DFT results

* rhombohedral ordered Ge₀.₇₅Si₀.₂₅ in R3m: DFT (r2SCAN) formation energy 0.0 eV/atom
* monoclinic HfV₃Si₄ in Pm: DFT (PBEsol) (remark: doubtful: it includes the strain energy of another functional's geometry) formation energy -0.5 eV/atom
* Mg3Zn2CdTe6 in P31m: DFT (PBEsol) formation energy -0.6 eV/atom
* tetragonal ZrMoMnOs in I4̄m2: DFT-LDA (remark: doubtful: it includes the strain energy of another functional's geometry) formation energy 0.0 eV/atom
* orthorhombic AgGaVO₄ in Imma: PBE+U formation energy -1.8 eV/atom
* Y6ScGaN8 in C2/m: SCAN (remark: doubtful: it includes the strain energy of another functional's geometry) formation energy -1.8 eV/atom
* monoclinic ordered Al₀.₅Ga₁.₅O₃ in Cm: revPBE (remark: doubtful: it includes the strain energy of another functional's geometry) formation energy -2.0 eV/atom
* trigonal ordered Hg₀.₅Zn₀.₅Te in P3m1: SevenNet-l3i5 (machine-learned potential) formation energy -0.3 eV/atom
* orthorhombic PbSi₅Ge₆ in Pmm2: DFT (PBE) (remark: doubtful: it includes the strain energy of another functional's geometry) formation energy 0.1 eV/atom
* hexagonal ordered LiBeAs₀.₅Sb₀.₅ in P6̄m2: PET-MAD-S 1.6 (machine-learned potential) formation energy -0.4 eV/atom
* orthorhombic ordered In₀.₂₅Ga₀.₇₅Sb₀.₇₅As₀.₂₅ in Amm2: MACE-MPA-0 (machine-learned potential) formation energy -0.1 eV/atom
* Al3P2Sb in Imm2: PBE+D3(BJ) formation energy -0.4 eV/atom
* orthorhombic ScNbSiGe in Pmc2₁: DFT (PBEsol) formation energy -0.7 eV/atom
* tetragonal InH₂F in P4/mmm: DFT (PBE) formation energy -0.6 eV/atom
* monoclinic Ti₂HfMoC₄ in P2/m: LAK (remark: doubtful: it includes the strain energy of another functional's geometry) formation energy -0.7 eV/atom
* trigonal TaTiS₃Te in P3m1: PBE+D3(BJ) formation energy -1.0 eV/atom
* orthorhombic TaZrGe₂O₈ in Pmm2: DFT-LDA (remark: doubtful: it includes the strain energy of another functional's geometry) formation energy -2.5 eV/atom
* W3MoSe2Te6 in Pm: SCAN (remark: doubtful: it includes the strain energy of another functional's geometry) formation energy -0.2 eV/atom
* tetragonal WVO₄ in I4̄m2: DFT (r2SCAN) (remark: doubtful: it includes the strain energy of another functional's geometry) formation energy -2.3 eV/atom
* tetragonal W₂MoGe₃Si₃ in I4mm: optB88-vdW (remark: doubtful: it includes the strain energy of another functional's geometry) formation energy 0.0 eV/atom
* hexagonal Na₂S (sodium sulphide) in P6₃/mmc: MACE-MPA-0 (machine-learned potential) formation energy -1.0 eV/atom; vs lab value: Na2S (Fm-3m): formation enthalpy = -364.8 kJ/mol, or -1.26 eV/atom (298 K)
* orthorhombic Pt₃Cu in Pmmm: PET-OMat-S (machine-learned potential) formation energy -0.1 eV/atom
* orthorhombic Sn₂CO₆ in C222: DFT (PBE) formation energy -1.1 eV/atom
* orthorhombic HgTiO₂Cl₂ in Pmm2: MACE-MPA-0+D3(BJ) (machine-learned potential) formation energy -1.7 eV/atom